Calculated properties

Q: What does r2SCAN+rVV10, harmonic give for MgAl2Te4 in Amm2?
A: The lowest Γ-point optical phonon frequency (r2SCAN, negative if imaginary) is 38 1/cm, the r2SCAN wavenumber of the highest optical mode at Γ excluding the non-analytical term is 392 1/cm, the minimum r2SCAN phonon frequency at cell-doubling zone-boundary points (negative if imaginary) is 26 1/cm, the wavenumber of the largest imaginary mode at the r²SCAN level (written as negative, 0 if absent) is 0 1/cm, the maximum phonon frequency (r2SCAN) is 399 1/cm and the ⟨ω_ph⟩ (r2SCAN) is 167 1/cm.